Simulation summary

PET-MAD-S 1.6 (machine-learned potential) predicts that tetragonal CaPd2Au4 in I4/mmm (remark: without LO-TO splitting) has an ω_max(Γ) of 213 1/cm. MACE-MPA-0 (machine-learned potential) predicts that BaRhGa in P4/nmm (on the lattice of SrRhGa) (remark: without LO-TO splitting) has an ω_max(Γ) of 216 1/cm.